## 1st TS of Ge-Si scission in SiGe wet etching (etchant HF, water solvent, cluster model GeF$_3$-SiH$_3$), 3 further explicit waters, etchant at 1 mol/L, associative path; at this point: Ge-F forms and H transfer
B3LYP-D4/C-PCM results
germanium–silicon separation along the bond to the leaving group: 2.384 Å
imaginary-mode frequency ν$_i$ (magnitude): 156 cm⁻¹
Ge···F distance for the bond being formed: 2.377 Å
angle θ between the incipient bond and the bond to the leaving group (LG): 77 °

## the gas-phase dissociative electron attachment e⁻ + In(SiCl3)Cl2 → InCl2 + SiCl3⁻
ωB97M-V//ωB97X-D3(BJ) results
remark: not checked against measurements
reaction threshold energy from thermochemistry at 0 K: -0.45 eV

## 5-layer stack of WSe2 in AbA BcB CaC BcB CaC stacking, sites labeled bottom to top, uppercase for anions and lowercase for cations
HSE06 on r2SCAN+rVV10 geometries results
remark: not checked against measurements
E$_v$(Γ) vs. top-surface vacuum level: -5.264 eV
layer-projected weight of the valence band maximum (VBM) on layer 1 from the bottom: 3 %
layer-projected weight of the valence band maximum (VBM) on layer 2 from the bottom: 22 %
layer-projected weight of the valence band maximum (VBM) on layer 3 from the bottom: 41 %
layer-projected weight of the valence band maximum (VBM) on layer 4 from the bottom: 27 %
layer-projected weight of the valence band maximum (VBM) on layer 5 from the bottom: 6 %

## Si-O bond breaking by H2O, with assistance from HF, in the water-solvated Si(OH)$_3$-OSiH$_3$ cluster model of SiO$_2$, 3 extra explicit H2O, [etchant] = 1 M, associative pathway
ωB97M-V/C-PCM//B3LYP-D4 results
remark: this method missed its lab check; in ωB97M-V/SMD it lies below a neighboring minimum, so is no barrier from that side
Gibbs energy ΔG of transition state 2 (transfer of hydrogen) relative to the infinitely separated reactants at 25 °C: 82.1 kJ mol⁻¹
G$_{rel}$ of the 3rd TS (H transfer, T = 25 °C, zero at separated reactants): 89.0 kJ mol⁻¹
ΔG(TS4) vs. separated reactants (Si–O cleavage, 25 °C): 78.2 kJ mol⁻¹

## amorphous InGaZnO4 (cooled at 3 K/ps), Ga atom (neighbours O at 1.86, 1.86, 2.10 and 2.12 Å; H at 1.61 Å; nearest metal Zn at 3.09 Å; 1.5 Å from the defect) at an O vacancy holding one H (charge +1; as H on metal; the missing O was bonded to 1 In and 2 Ga; nearest metals Ga at 1.5 Å, Ga at 2.0 Å, In at 2.5 Å, In at 3.2 Å and Ga at 3.6 Å)
HSE06 on r2SCAN geometries results
remark: such values missed their lab check; a learned potential made the glass; includes a lasting rearrangement of the glass
nuclear quadrupole coupling constant C_Q of ⁷¹Ga: 19.3 MHz
quadrupolar asymmetry parameter η$_Q$: 0.45

## GaAs, Te dopant on an As site, q = +1, n$_{def}$ = 1 × 10²⁰ cm⁻³, no scattering by free carriers
PBEsol (partly with r2SCAN force constants) + T-matrix and Boltzmann transport results
remark: the same calculation in r2SCAN missed its lab check on dopants that give free carriers; the defect's scattering is probably a little low
defect contribution to the mean phonon scattering rate at 0.5 THz: 0.013 ns⁻¹
defect contribution to the mean phonon scattering rate at 1 THz: 0.35 ns⁻¹
defect contribution to the mean phonon scattering rate at 1.5 THz: 7.6 ns⁻¹
defect contribution to the mean phonon scattering rate at 2 THz: 31 ns⁻¹
defect contribution to the mean phonon scattering rate at 3 THz: 15 ns⁻¹
defect contribution to the mean phonon scattering rate at 4 THz: 15 ns⁻¹

## Σ25 (710)[001] symmetric tilt grain boundary in diamond-cubic Si
DFT (r2SCAN) results
d$_{min}$(Si-Si): 2.30 Å

## HfO$_2$ (amorphous), reaction Hf-O + HBr → Hf-Br + H-O of one molecule with one Hf-O bond, for a single typical 2.26 Å bond, target Hf 7-fold coordinated by O, leaving O 4-fold by Hf at 103°, 114° and 137° to the bond
rev-vdW-DF2 on r2SCAN+rVV10 geometries results
remark: the same calculation in r2SCAN+rVV10 missed its lab check on reaction energies; a learned potential made the glass; other bonds change too; the search is unsure in glasses with a metal; the molecule falls apart with no barrier; includes a lasting rearrangement of the glass
overall reaction energy from the free gas molecule and guest-free glass to the product (negative if downhill): 2.64 eV

## AlMe3 adsorbed on fluorinated α-Al2O3(0001), with 5.1 terminal F and 5.1 bridging F per nm², adsorbed without dissociation, 0.73/nm²
rev-vdW-DF2//r2SCAN+rVV10 results
remark: not checked against measurements; partly dissociated, with a bond stretched by over 18%; counts from the monomer, though the vapour can be largely dimers; at best metastable, as a reacted form is lower in r2SCAN+rVV10
adsorption energy (negative if bound): -1.48 eV

## NiAl [Pm-3m], complex of one Al atom on an Ni site and one Ni vacancy
DFT (PBEsol) results
remark: the same calculation in r2SCAN missed its lab check on diffusion in compounds
E$_m$: 2.28 eV
Q (formation plus migration), stoichiometric crystal at 300 °C: 5.00 eV

## Mo in place of one Nb atom 4.1 Å below the Si-terminated NbSi2(10-12) surface
RPBE on rescaled rev-vdW-DF2 geometries results
remark: the same calculation in rev-vdW-DF2 missed its lab check on pure metals
substitutional formation energy E$_{form}$ (Mo supplied by solid molybdenum, Nb removed to solid niobium): 0.31 eV

## Cl at the Rh(111)/Ti(0001) coincidence interface, replacing rhodium 0.5 Å away from the interface, one solute atom every 1.00 nm², titanium strained 1.6% and 1.6% to fit a 16:13 ratio of surface cells at 13.9° rotation
DFT (r2SCAN) results
remark: not checked against measurements; an idealized interface, with no sites tried inside the Ti; a lower, rearranged form isn't counted
dopant or impurity segregation energy, bulk Rh substitutional site as zero (negative if trapped): -0.82 eV